DFT results

| Compound | Symmetry | Method | Result | observed |
|---|---|---|---|---|
| AlInAsP | #25 | PET-OMat-S (machine-learned potential) | arithmetic mean of the Voigt and Reuss shear moduli 34.38 GPa; Young's modulus E in the Hill approximation 87.33 GPa | - |
| Si7Ge4Sn3 | #8 | GFN1-xTB (tight binding) | arithmetic mean of the Voigt and Reuss shear moduli 33.45 GPa; Young's modulus E in the Hill approximation 87.37 GPa; ν_VRH 0.306; estimated Vickers hardness (empirical correlation) 5.051 GPa; longitudinal acoustic velocity (polycrystalline average) 5.412 km/s; transverse wave speed c_T in a polycrystalline solid 2.862 km/s | - |
| Ga3In5Se6S2 | #156 | PET-MAD-S 1.6+D3(BJ) (machine-learned potential) | arithmetic mean of the Voigt and Reuss shear moduli 17.39 GPa; Young's modulus E in the Hill approximation 44.09 GPa; elastic modulus C11 81.15 GPa; elastic modulus C12 26.20 GPa; elastic modulus C13 11.46 GPa; elastic modulus C33 42.98 GPa | - |
| zinc-blende HfC | - | GGA-PBEsol | arithmetic mean of the Voigt and Reuss shear moduli 21.42 GPa; Young's modulus E in the Hill approximation 61.62 GPa; elastic modulus C11 172.1 GPa; elastic modulus C12 164.4 GPa; elastic modulus C44 54.32 GPa | HfC (Fm-3m): shear modulus 186 GPa (average shear modulus); HfC (rock salt, Fm-3m): Young's modulus 424 GPa |
| V6SiAs | #200 | PET-OMAD-S (machine-learned potential) | arithmetic mean of the Voigt and Reuss shear moduli 95.57 GPa; Young's modulus E in the Hill approximation 244.9 GPa; elastic modulus C11 327.5 GPa; elastic modulus C12 116.0 GPa; elastic modulus C44 89.31 GPa; ν_VRH 0.281 | - |
| Zn3CdO4 | #215 | GGA-PBEsol | arithmetic mean of the Voigt and Reuss shear moduli 31.28 GPa; Young's modulus E in the Hill approximation 87.04 GPa; elastic modulus C11 154.8 GPa; elastic modulus C12 122.8 GPa; elastic modulus C44 48.86 GPa | - |
| SnCSi6 | #160 | PET-MAD-S 1.6 (machine-learned potential) | arithmetic mean of the Voigt and Reuss shear moduli 56.22 GPa; Young's modulus E in the Hill approximation 141.1 GPa; elastic modulus C11 176.9 GPa; elastic modulus C12 58.65 GPa; elastic modulus C13 50.94 GPa; elastic modulus C33 187.1 GPa | - |
| MgGeN2 | #156 | GGA-PBEsol | arithmetic mean of the Voigt and Reuss shear moduli 71.84 GPa; Young's modulus E in the Hill approximation 183.9 GPa; elastic modulus C11 251.4 GPa; elastic modulus C12 97.85 GPa; elastic modulus C13 68.17 GPa | - |
| Al3PAsSb | #44 | PET-OMat-S (machine-learned potential) | arithmetic mean of the Voigt and Reuss shear moduli 35.44 GPa; Young's modulus E in the Hill approximation 89.73 GPa; ν_VRH 0.266; estimated Vickers hardness (empirical correlation) 5.352 GPa; longitudinal acoustic velocity (polycrystalline average) 5.661 km/s; transverse wave speed c_T in a polycrystalline solid 3.198 km/s | - |
| InGa4N5 | #166 | PET-OMat-S (machine-learned potential) | arithmetic mean of the Voigt and Reuss shear moduli 117.7 GPa; Young's modulus E in the Hill approximation 292.4 GPa; elastic modulus C11 379.9 GPa; elastic modulus C12 118.0 GPa; elastic modulus C13 68.77 GPa; elastic modulus C33 428.0 GPa | - |
| GaInPAs | #24 | SevenNet-0 (machine-learned potential) | arithmetic mean of the Voigt and Reuss shear moduli 25.19 GPa; Young's modulus E in the Hill approximation 66.14 GPa; ν_VRH 0.313; estimated Vickers hardness (empirical correlation) 3.803 GPa; longitudinal acoustic velocity (polycrystalline average) 4.360 km/s; transverse wave speed c_T in a polycrystalline solid 2.275 km/s | - |
| InTl2Br3 | #65 | PET-MAD-S 1.6 (machine-learned potential) | arithmetic mean of the Voigt and Reuss shear moduli 7.93 GPa; Young's modulus E in the Hill approximation 21.07 GPa | - |